Computed values

CaAu2Zn2In (P-3m1) by r2SCAN meta-GGA => mean Bader charge (Ca) 1.45 e, mean Bader charge (Au) -1.15 e, mean Bader charge (Zn) 0.18 e, mean Bader charge (In) 0.50 e
Am1 Ba1 Cu3 O7 Sr1 (Pmm2) by r2SCAN meta-GGA => net moment 0.0 μB/atom
double perovskite Ca3ReO6 by r2SCAN meta-GGA => hole mass (at 4° from c) 3.6 m_e, hole mass (along b) 5.5 m_e, hole mass (at 4° from the normal to the bc plane) 22 m_e
Cu1 Fe3 Rh12 (P4/mmm) by r2SCAN meta-GGA => volume 13 Å³/atom
Au1 Ca1 Sc1 Te3 (P2_1/m) by r2SCAN+rVV10 => electron mass (at 6° from the normal to the bc plane) 0.23 m_e, electron mass (along b) 0.38 m_e, electron mass (at 6° from c) 2.4 m_e
Ag4Au7Zn (P-1) by r2SCAN meta-GGA => theoretical band gap with spin-orbit coupling 0.00 eV
Ca4 P1 Sn1 (P4/mmm) by r2SCAN meta-GGA => energy of formation -0.9 eV/atom
Ni4 P4 Y3 (Immm) by r2SCAN meta-GGA => mean interband ε2 from 800 to 2500 nm 27
As1 Cr1 O6 Sc1 (P4_2nm) by r2SCAN+U => site moments (Cr) 1.80 μB
In1 La1 Rh2 (P4/mmm) by r2SCAN meta-GGA => electrons per atom (filled shells, La 5d) 2.2, band centre from the Fermi level (filled shells, La 5d) -3.29 eV, electrons per atom (filled shells, La 4f) 0.3, band centre from the Fermi level (filled shells, La 4f) -2.39 eV, electrons per atom (filled shells, Rh 4d) 8.4, band centre from the Fermi level (filled shells, Rh 4d) -2.55 eV
La4Ni2Cu5 (P2/m) by r2SCAN meta-GGA => interband ε2 (0.5 eV) 82, interband ε2 (0.75 eV) 47, interband ε2 (1 eV) 37, interband ε2 (1.25 eV) 31, interband ε2 (1.5 eV) 23, interband ε2 (2 eV) 18
F3 Mn1 (Pbam) by r2SCAN+U => site moments (Mn) 3.31 μB; vs experimental value: F3 Mn1 (monoclinic, C2/c): ordered moment 4 μB (for Mn, neutron diffraction)
Ge4 Sn2 V6 Y1 (P6/mmm) by r2SCAN meta-GGA => interband ε2 (0.5 eV) 78, interband ε2 (0.75 eV) 43, interband ε2 (1 eV) 33, interband ε2 (1.25 eV) 31, interband ε2 (1.5 eV) 25, interband ε2 (2 eV) 19
Hf2ZrCo4As4 (Pm) by r2SCAN meta-GGA => net moment 0.0 μB/atom
Cu1 Na1 Se3 (C2/c) by r2SCAN meta-GGA => absorption of a small sphere in water (400 to 700 nm) 19 μm²/μm³, absorption of a small sphere in water (700 to 1350 nm) 12 μm²/μm³
Co2 Mg1 S4 (Fd-3m) by r2SCAN meta-GGA => energy above hull 71 meV/atom, cohesive energy 4.06 eV/atom, density 3.87 g/cm³